α-cristobalite SiO2(101) with 4.9 Cl per nm², etch step (*O)3SiCl + HF(g) + HF(g) → (*O)2SiClF + *OH + HF(g) (HF breaking the Si-O back bond, with a second HF as the proton's relay), 1.63 nm² cell by HSE06-D3(BJ)//r²SCAN+rVV10 → calculated band gap of the thin slab before the reaction step, including surface states 7.76 eV, highest occupied orbital energy of the initial slab on the absolute vacuum scale -9.27 eV, slab LUMO energy vs. vacuum before the reaction step -1.51 eV, calculated band gap Eg of the thin slab after reaction (surface states included, any gas-phase product removed) 7.62 eV, highest occupied energy level of the slab relative to vacuum after the reaction step and removal of any gaseous product -9.08 eV, lowest unoccupied orbital energy ε_LUMO of the slab relative to E_vac (post-step, any volatile product removed) -1.45 eV